First-principles data

| formula | space group | system | functional | remark | E_surf [J/m^2] |
|---|---|---|---|---|---|
| Ca3Hf5C5O3 | P4/nmm | (001) surface | r²SCAN | - | 0.64 |
| intermetallic HfV₂₆(110) surface | Im-3m | - | r²SCAN | - | 2.36 |
| bismuth tin sulfide Bi₂SnS₄ | R-3m | (0001)-oriented surface | r²SCAN | - | 0.03 |
| Ni8Al2Si | P4/mmm | (100) surface | r²SCAN | - | 2.34 |
| intermetallic Cu₂AuZn₃(121) surface | Immm | - | r²SCAN | - | 1.21 |
| Ti₂PSe₂(0001) surface | R-3m | - | r²SCAN | - | 0.05 |
| gallium aluminum telluride GaAl₂Te₃ | Cmc2₁ | (023)-oriented surface | r²SCAN+D4 | may be polar | 0.41 |
| RhIr3P2 | I41md | (101) surface | r²SCAN | - | 1.94 |
| Ga3Al4SbAs6 | C2 | (30-2) surface | r²SCAN | - | 0.75 |
| Ta2V2C3 | C2/m | (31-1) surface | r²SCAN | - | 2.09 |
| sodium bismuth hafnium oxide NaBiHf₂O₆ | R3 | (10-10)-oriented surface | r²SCAN | - | 1.24 |
| Pb₂₆CsSe₂₆Br(100) surface | Fm-3m | - | r²SCAN | - | 0.18 |
| strontium bismuth telluride Sr₄Bi₂Te | I-42d | (100)-oriented surface | r²SCAN | may be polar | 0.70 |
| TiGe2 | Cmcm | (131) surface | GGA-PBEsol | - | 1.21 |
| TiSr₂GeO₆(211) surface | Fm-3m | - | r²SCAN | - | 1.20 |
| Tc3Co | R-3m | (02-21) surface | r²SCAN | - | 2.83 |
| lead hafnium oxide PbHf₇O₁₆ | P1 | (001)-oriented surface | r²SCAN | may be polar | 1.47 |
| In₄Sb₃Se(100) surface | I-42m | - | r²SCAN+rVV10 | - | 0.40 |
| calcium dysprosium tantalum oxide Ca₂DyTaO₆ | P2₁/c | (112)-oriented surface | r²SCAN | - | 1.29 |
| titanium tungsten carbide Ti₄WC₅ | I4/m | (310)-oriented surface | r²SCAN | - | 1.60 |
| barium copper silicide BaCuSi | Pnma | (001)-oriented surface | r²SCAN | - | 0.72 |
| Ba₁₂Br₅F₁₉(21-30) surface | P-62m | - | r²SCAN | - | 0.48 |
| intermetallic Fe₈Ga(40-1) surface | C2/m | - | r²SCAN | - | 2.34 |
| manganese cobalt antimonide MnCoSb₂ | P-3m1 | (10-10)-oriented surface | r²SCAN | - | 1.00 |
| nickel hafnium oxide NiHf₁₅O₃₂ | P1 | (-311)-oriented surface, no spin | r²SCAN | - | 1.32 |
| barium strontium uranium oxide Ba₂SrUO₆ | Fm-3m | (111)-oriented surface | r²SCAN | perhaps lowered by a distortion | 0.75 |
| hexagonal Laves phase Ru₂Y(10-11) surface | - | - | r²SCAN | - | 2.05 |
| M'-type TaLuO₄(11-1) surface | - | - | r²SCAN | - | 1.03 |
| Nb3Al2C | P4132 | (211) surface | r²SCAN | - | 2.53 |
| potassium sodium rhodium fluoride KNa₁₁Rh₆F₃₆ | P321 | (11-20)-oriented surface | r²SCAN | - | 0.31 |
| AgSbTe₂(201) surface | P4/mmm | - | r²SCAN+rVV10 | - | 0.43 |
| CdCu₂Ge₃S₈(110) surface | P2 | another cut | r²SCAN | may be polar | 0.47 |